Calculated properties

GeTe, ultrathin sheet / DFT-HSE06 / CBM depth below vacuum: 3.27 eV